Calculated properties

CeCoSb3 (space group Pbcm)
functional: r²SCAN
states at Fermi level with spin-orbit coupling: 0.58 per eV per atom

LiH2SeI (space group Pmma)
functional: r2SCAN shifted to the HSE06 gap+SOC
refractive index at 589 nm (along a): 1.86
refractive index at 589 nm (along b): 2.01
refractive index at 589 nm (along c): 2.14

Zr3Pt4Sb4 (space group I-42m)
functional: HSE
theoretical band gap: 1.42 eV

C11H20Cl3GaN2 (space group P-1)
functional: HSE
theoretical band gap: 5.22 eV